[TASK on r²SCAN geometries] GaN (P63mc) with Zr on 1.39% of the Ga sites (6.1×10²⁰ cm⁻³), periodic array of neutral dopants, at the undoped r2SCAN lattice, no spin-orbit coupling (remark: not checked against measurements): number of free electrons donated by each dopant atom = 1
[TASK on r²SCAN geometries] InGaZnO4 (R3m) with Ce on 11.1% of the Zn sites (1.4×10²¹ cm⁻³), crystal with Ga and Zn in separate layers, periodic array of neutral dopants, at the undoped r2SCAN lattice, no spin-orbit coupling (remark: not checked against measurements; one dopant per cell can't show mixed charge states): number of free electrons donated by each dopant atom = 1
[DFT-r2SCAN] Ge-doped BP (F-43m, 6.25% of B sites substituted, 2.7×10²¹ cm⁻³), periodic neutral impurities, r2SCAN lattice of the undoped host, spin-orbit coupling neglected (remark: not checked against measurements): number of free electrons donated by each dopant atom = 1
[DFT-r2SCAN] R3m InGaZnO₄ with Sb substituted for 4% of the Zn atoms (4.9×10²⁰ cm⁻³), layered Ga/Zn ordering, periodically repeated neutral impurities of Cs symmetry, r2SCAN lattice of the pure host crystal, spin-orbit coupling not included (remark: not checked against measurements; one dopant per cell can't show mixed charge states): number of free electrons donated by each dopant atom = 1
[DFT-r2SCAN] F-43m CdTe containing 4.5×10²⁰ cm⁻³ of Br_Te defects (3.12% of Te sites), periodically repeated neutral impurity, at the pure host's r2SCAN+rVV10 lattice constants, SOC not included (remark: not checked against measurements): number of free electrons donated by each dopant atom = 1
[LAK on r²SCAN geometries] F-43m ZnSe containing 6.9×10²⁰ cm⁻³ of Br_Se defects (3.12% of Se sites), periodic neutral impurities, r2SCAN lattice of the undoped host, spin-orbit coupling neglected (remark: not checked against measurements): number of free electrons donated by each dopant atom = 1
[LAK on r²SCAN geometries] Zn2SnO4 (P4122) with Sb on 12.5% of the Sn sites (1.5×10²¹ cm⁻³), periodic array of neutral dopants, at the undoped r2SCAN lattice, no spin-orbit coupling (remark: not checked against measurements): number of free electrons donated by each dopant atom = 1